Computed values

1. Ca$_2$SnI$_6$ (R$\bar{3}$m): r2SCAN meta-GGA (remark: doubtful: it includes the strain energy of another functional's geometry) formation energy -1.57 eV/atom
2. ordered Mg$_{0.25}$Cd$_{0.75}$S$_{0.5}$Se$_{0.5}$ (R3m): HSE06 hybrid DFT formation energy -0.92 eV/atom
3. MnCrP$_2$ (P6$_3$/mmc): r2SCAN-L (remark: doubtful) formation energy -0.46 eV/atom
4. CsScMnCl$_6$ (P312): HSE06 hybrid DFT formation energy -2.08 eV/atom